DFT results

At the DFT (r2SCAN) level, the (Al_{La}–Hf_{La}) defect complex in hexagonal lanthanum sesquioxide (charge +1, C1 but nearly Cs symmetry, local vibrational mode: the 5th highest of 5) (remark: its lab check passed, but had no case like this; may lie within the host's longitudinal optical band) shows a harm. freq. of 570 cm-1.
According to r2SCAN on r2SCAN+rVV10 geometries, intact adsorbed TaCl5 on clean Al(111) surface (at a coverage of 0.91/nm²) has a work function with the adsorbate present of 5.40 eV.
At the LC-ωPBE-D3(BJ)/SMD//B3LYP-D4 level, the aqueous cleavage of the Si-C bond of Si(OH)2-CH2 in the ring Si(OH)2CH2(SiH2CH2) (a cluster model of SiC or SiCO) by acid hydrolysis with H3O⁺ (3 additional explicit water molecules, 1 M etchant, direct pathway without adduct formation) (remark: this method missed its lab check; the change with temperature is unreliable; probably too high, as the hydronium must stay beside the bond) shows a log₁₀(k_TST/s⁻¹) per bond (80 °C, [etchant] = 1 M) of -6.1 and a log₁₀(k_TST/s⁻¹) per bond (160 °C, [etchant] = 1 M) of -4.4.
According to DFT (r2SCAN), indium monoarsenide (space group F-43m, No. 216) (under uniaxial tension along [210], all other stress components relaxed) has a lateral strain normal to both the tensile axis and [001] at 26.2% elongation of 0.8 % and a lateral strain normal to both the tensile axis and [001] at 27.5% elongation of 0.8 %.